First-principles data

InGaO$_{2}$ (R3m) | HSE06+D3 | magnetic moment: 0.00 μB/atom
Co20Os2ZnB6 (Fm-3m) | revTPSS (remark: the magnetic order is undecided) | magnetic moment: 0.62 μB/atom
TlAgSc$_{2}$Te$_{4}$ (Cmcm) | HSE | magnetic moment: 0.00 μB/atom
K$_{2}$GeH$_{3}$ (P3m1) | r²SCAN | magnetic moment: 0.00 μB/atom
LaZn$_{3}$Sb$_{3}$ (R-3) | HSEsol | magnetic moment: 0.00 μB/atom
K3LiBr4 (R-3c) | r2SCAN+rVV10 | magnetic moment: 0.00 μB/atom
Cs$_{2}$Au$_{3}$Br (P-3m1) | rev-vdW-DF2 | magnetic moment: 0.00 μB/atom
HgZnO$_{2}$ (I-42d) | r2SCAN+rVV10 | magnetic moment: 0.00 μB/atom
MgIn4P4Te (P1) | r2SCAN+rVV10 | magnetic moment: 0.00 μB/atom
Ni2AsS (P-6m2) | GGA-PBEsol | magnetic moment: 0.00 μB/atom
Sr$_{2}$AgInAsPH$_{2}$ (Pmna) | r²SCAN | magnetic moment: 0.00 μB/atom
MgHfO$_{2}$ (P6$_{3}$/mmc) | GGA-PBEsol | magnetic moment: 0.00 μB/atom
Ba2InAsO6 (Fm-3m) | r²SCAN | magnetic moment: 0.00 μB/atom
CuHg$_{2}$AlTe$_{4}$ (I-4) | HSE | magnetic moment: 0.00 μB/atom
SnGe$_{4}$Si$_{2}$ (P-1) | r²SCAN | magnetic moment: 0.00 μB/atom
rock-salt CdS (Fm-3m) | HSE | magnetic moment: 0.00 μB/atom
InSb2O6 (P-31m) | r2SCAN+rVV10 | magnetic moment: 0.00 μB/atom
WMo$_{3}$Re$_{4}$ (C2) | r²SCAN | magnetic moment: 0.00 μB/atom
Pb$_{3}$W$_{2}$O$_{9}$ (R-3c) | r2SCANh | magnetic moment: 0.00 μB/atom
GeTe$_{2}$Se$_{2}$S$_{6}$O$_{18}$F$_{6}$ (P-1) | r2SCAN+D4 | magnetic moment: 0.00 μB/atom
Y$_{5}$NbMo$_{2}$O$_{16}$ (P2/c) | GGA-PBEsol | magnetic moment: 0.00 μB/atom
Ta$_{2}$WMoN$_{2}$ (P4mm) | r²SCAN | magnetic moment: 0.00 μB/atom
Sr$_{3}$GeV$_{2}$O$_{9}$ (P-3m1) | r²SCAN | magnetic moment: 0.13 μB/atom
Nb$_{4}$C$_{3}$Cl$_{2}$ (P-3m1) | vdW-DF3-opt2 | magnetic moment: 0.00 μB/atom